Simulation summary

Within r2SCAN meta-GGA, tetragonal Al₃Co₄Nb (space group P4/mmm, #123) is found to have an enthalpy of formation of -0.42 eV atom⁻¹. CaTiF6 (space group Fm-3m) was studied in vdW-DF-C09, where its enthalpy of formation equals -3.82 eV atom⁻¹. trigonal CdGeO₆Te (space group P312, #149) was studied in DFT (PBEsol), where its enthalpy of formation equals -1.39 eV atom⁻¹. Within HSE06 hybrid DFT, tetragonal AlGaIn₂O₄ (space group I4̄, #82) is found to have an enthalpy of formation of -1.72 eV atom⁻¹. HfIrAu (space group Cmcm) was studied in rev-vdW-DF2, where its enthalpy of formation equals -0.65 eV atom⁻¹. SrCaInN (space group Cmcm) was studied in optB88-vdW (remark: doubtful: it includes the strain energy of another functional's geometry), where its enthalpy of formation equals -0.81 eV atom⁻¹. Within DFT (PBEsol), monoclinic N₆Ta₅W₃ (space group C2/m, #12) is found to have an enthalpy of formation of -0.79 eV atom⁻¹. Within SevenNet-l3i5 (machine-learned potential), monoclinic Hf₃S₄Te₂ (space group C2/m, #12) (remark: doubtful: it includes the strain energy of another functional's geometry) is found to have an enthalpy of formation of -1.32 eV atom⁻¹. Within DFT-LDA, cubic CrMn₂Ni (space group Fm3̄m, #225) (remark: doubtful) is found to have an enthalpy of formation of 0.13 eV atom⁻¹. hexagonal Al₃NiY₃Zn₂ (space group P6̄2m, #189) was studied in DFT (PBEsol), where its enthalpy of formation equals -0.55 eV atom⁻¹. orthorhombic AlLiO₆Zr₂ (space group Pmm2, #25) was studied in r2SCAN meta-GGA, where its enthalpy of formation equals -3.10 eV atom⁻¹. Within r2SCAN+D3(BJ)+SOC, orthorhombic Cl₅H₆SeSi₂Ta (space group Cmc2₁, #36) (remark: doubtful: it includes the strain energy of another functional's geometry) is found to have an enthalpy of formation of -0.71 eV atom⁻¹. Within PET-OMat-S (machine-learned potential), triclinic AsBa₂P₂Sb₃ (space group P1, #1) is found to have an enthalpy of formation of -0.51 eV atom⁻¹. Within DFT (PBEsol), BeCu2GeS4 (space group I-4) is found to have an enthalpy of formation of -0.56 eV atom⁻¹. Within rSCAN, Pb4SnSTe4 (space group I4/mmm) (remark: doubtful: it includes the strain energy of another functional's geometry) is found to have an enthalpy of formation of -0.43 eV atom⁻¹. tetragonal MgN₂Zr (space group I4₁/amd, #141) was studied in RPA@r2SCAN (remark: doubtful: it includes the strain energy of another functional's geometry), where its enthalpy of formation equals -1.53 eV atom⁻¹. Mg3Y3PtCoAl (space group P-6) was studied in WC (remark: doubtful: it includes the strain energy of another functional's geometry), where its enthalpy of formation equals -0.42 eV atom⁻¹. Within DFT (PBEsol), trigonal Cu₂O₃Zn (space group P3̄m1, #164) is found to have an enthalpy of formation of -0.76 eV atom⁻¹. Within HSE06 hybrid DFT, TaNb7 (space group Immm) is found to have an enthalpy of formation of 0.00 eV atom⁻¹. YRh2P2 (space group P4/nmm) was studied in DFT (PBEsol), where its enthalpy of formation equals -1.18 eV atom⁻¹. Within DFT (PBEsol), monoclinic Ge₃SSeTe (space group C2/c, #15) is found to have an enthalpy of formation of -0.15 eV atom⁻¹. orthorhombic Cu₆NbTi₅ (space group Immm, #71) was studied in DFT (PBEsol), where its enthalpy of formation equals -0.05 eV atom⁻¹. tetragonal Fe₃Hf₄Mn (space group P4/mmm, #123) was studied in optPBE-vdW, where its enthalpy of formation equals -0.34 eV atom⁻¹. Within rVV10, tetragonal C₅H₁₂Se₄ (space group I4̄, #82) is found to have an enthalpy of formation of -0.02 eV atom⁻¹.